Simulation summary

crystal  symmetry  case  functional  remark  heat of formation [eV atom⁻¹]
Sn2GePb  Pmm2  -  SCAN  -  0.1
CoRu3Ni2Si3  I-4m2  -  DFT-r2SCAN  -  0.0
orthorhombic Cd7 S2 Se5  Immm, No. 71  Immm atomic arrangement with 29% mixed pairs  DFT-PBE  -  -0.5
TiHfCN  P4/mmm  -  optB88-vdW  -  -1.6
trigonal S4 Ti1 Zr1  P-3m1, No. 164  -  MACE-MPA-0 (machine-learned potential)  doubtful: it includes the strain energy of another functional's geometry  -1.3
cubic Bi1 O3 Ti1  Pm-3m, No. 221  -  DFT (LDA)  doubtful: it includes the strain energy of another functional's geometry  -2.3
Hf1 Te8 Ti1 Zr2  -  two-dimensional crystal  DFT-PBE  -  -0.8
tetragonal Ba2 Ce1 Nb1 O6  P4/mmm, No. 123  -  SevenNet-l3i5 (machine-learned potential)  -  -2.9
rhombohedral Ba1 Br2 Ca1 F2  R3m, No. 160  -  SevenNet-l3i5 (machine-learned potential)  -  -3.0
Ti3Ta3Al2C4  P-3m1  -  DFT-PBE  -  -0.7
S6 Sn1 Ti1 Zr1  -  two-dimensional crystal  DFT-r2SCAN  doubtful: it includes the strain energy of another functional's geometry  -1.2
Ni3Cu3Sn2  Pm  -  WC  doubtful: it includes the strain energy of another functional's geometry  -0.1
orthorhombic Ag1 Cu1 S3 Th1  Cmcm, No. 63  -  optB86b-vdW  doubtful: it includes the strain energy of another functional's geometry  -1.1
orthorhombic O6 Sn2 Ti1 Zr1  Amm2, No. 38  -  MACE-MPA-0+D3(BJ) (machine-learned potential)  doubtful: it relaxed to a cell whose proportions differ from the given one's by over 8%  -2.5
orthorhombic Nb1 Si8 Ta2 Ti1  Pmm2, No. 25  -  DFT-r2SCAN  -  -0.4
trigonal Hf3 Se5 Te1  P3m1, No. 156  -  DFT (LDA)  doubtful: it includes the strain energy of another functional's geometry  -1.2